Calculated properties

| compound | case | theory | result |
|---|---|---|---|
| reactant-side complex on the gas-phase abstraction pathway from SiH$_3$N(CH$_3$)$_2$ + Cl to SiH$_2$N(CH$_3$)$_2$ + HCl | doublet spin state | ωB97X-D3(BJ) | Si-H bond length (bond that breaks during the reaction) 1.47 Å; Mayer bond order for the silicon–hydrogen bond that undergoes cleavage in the reaction 0.96; Cl–H distance (bond formed in the reaction) 3.08 Å; Mayer bond order of the Cl–H bond formed in the reaction 0.00 |
| first intermediate in the aqueous cleavage of the Si-H bond of SiH3-H by OH⁻ | 3 further explicit waters, etchant at 1 mol/L, associative path; at this point: adduct | B3LYP-D4/C-PCM | distance between the central Si and the leaving H 1.573 Å; new Si–O bond length 1.932 Å; angle between the newly bound group and the leaving group at the reaction center 177 deg |
| first transition state in the aqueous cleavage of the Si-H bond of SiH(SiH3)2-H (a cluster model of silicon) by OH⁻ | 4 further explicit waters, etchant at 1 mol/L, associative path; at this point: Si-O forms | B3LYP-D4/C-PCM | distance between the central Si and the leaving H 1.545 Å; magnitude of the imaginary vibrational frequency 82 cm⁻¹; d(Si–O) of the forming bond 2.177 Å; angle of the bond being formed to the leaving-group bond 176 deg |
| the first transition state in the aqueous cleavage of the Si-H bond of SiH(SiH3)2-H (a cluster model of silicon) by NH2O⁻ | 3 further explicit waters, etchant at 1 mol/L, associative path; at this point: Si-O forms | B3LYP-D4/C-PCM | distance between the central Si and the leaving H 1.518 Å; magnitude of the imaginary vibrational frequency 37 cm⁻¹; d(Si–O) of the forming bond 2.433 Å; angle of the bond being formed to the leaving-group bond 178 deg |
| reactant complex of the gas-phase reaction MoH2Cp2 + Si(OH)(OSiH3)3 → MoHCp2(OH) + SiH(OSiH3)3 | singlet; second reactant: a molecular model of a lone silanol; surface modeled: silica | ωB97X-D3(BJ) | Si–H distance (bond formed in the reaction) 2.92 Å; Mayer bond order of the Si–H bond formed in the reaction 0.03 |
| gaseous SiH(NMe2)2⁺ | singlet, cation of: bis(dimethylamido)hydridosilicon | ωB97X-D3(BJ) | distance from the silicon centre to a ligand hydrogen atom 1.466 Å; distance from the silicon centre to a ligand nitrogen atom 1.648 Å; H-Si-N bond angle 117 deg; θ(N–Si–N) 126 deg |
| intermediate in the aqueous cleavage of the Si-H bond of Si(GeH3)(OH)2-H (a cluster model of SiGe) by water | 3 further explicit waters, in pure water, associative path; at this point: adduct | B3LYP-D4/C-PCM | distance between the central Si and the leaving H 1.496 Å |
| intermediate in the aqueous cleavage of the Si-H bond of Si(AsH2)(SiH3)(OH)-H (a cluster model of silicon with arsenic) by HF2⁻ | 3 further explicit waters, etchant at 1 mol/L, associative path; at this point: adduct | B3LYP-D4/C-PCM | distance between the central Si and the leaving H 1.491 Å; new Si–F bond length 1.811 Å; angle between the newly bound group and the leaving group at the reaction center 89 deg |